First-principles data

Crystal, System, Functional, Φ_(surface+adsorbate) [eV]
Ru(0001) with one hcp-bound O atom per four top-layer Ru atoms (2×2 periodicity), "intact adsorbed hexafluoroacetylacetone (enol), 0.99 nm⁻² coverage", r2SCAN on r2SCAN+rVV10 geometries, 5.43